Simulation summary

| Crystal | System | Theory | Remark | Result |
|---|---|---|---|---|
| amorphous In-Zn mixed oxide with a molar In-to-Zn ratio of 2:1 | O atom (bonded to 3 In and 1 Zn; 3.90 Å from the defect) at an O vacancy holding two H (charge 0; as two H on metals; the missing O was bonded to 4 In; nearest metals In at 1.9 Å, In at 2.1 Å, In at 2.4 Å, In at 2.6 Å and In at 3.4 Å) | r2SCAN | such values missed their lab check; a learned potential made the glass | quadrupole coupling C_Q of ¹⁷O 3.58 MHz; field-gradient asymmetry η 0.21 |
| amorphous In-Ga oxide (In:Ga = 1:1) | O atom (bonded to 2 In and 1 Ga at 1.90 to 2.14 Å), defect-free, quenched sample 6 | LAK on r2SCAN geometries | such values missed their lab check; a learned potential made the glass | quadrupole coupling C_Q of ¹⁷O 5.48 MHz |
| amorphous In-Ga-Zn oxide (In:Ga:Zn = 2:3:1) | O atom (bonded to 3 In and 1 Ga; 3.71 Å from the defect) at interstitial H (charge -1; as a hydroxyl; nearest metals Zn at 2.4 Å, Ga at 2.6 Å, In at 2.7 Å, In at 2.8 Å and Ga at 3.0 Å) | r2SCAN | such values missed their lab check; a learned potential made the glass; it may ionize in a larger cell; metals trap two of the electrons, and in HSE06 such forms are almost never as stable as charge +1; the sign means little, as η is near 1 | quadrupole coupling C_Q of ¹⁷O 3.10 MHz; field-gradient asymmetry η 0.95 |
| amorphous Ga-Zn oxide (Ga:Zn = 1:1) | O atom (bonded to 3 Ga; 3.50 Å from the defect) at an O vacancy holding one H (charge -1; as H on metal; the missing O was bonded to 1 Ga and 2 Zn; nearest metals Zn at 1.5 Å, Zn at 2.1 Å, Ga at 2.7 Å, Ga at 2.9 Å and Ga at 3.4 Å) | r2SCAN | such values missed their lab check; a learned potential made the glass; metals trap two of the electrons | quadrupole coupling C_Q of ¹⁷O 5.27 MHz; field-gradient asymmetry η 0.24 |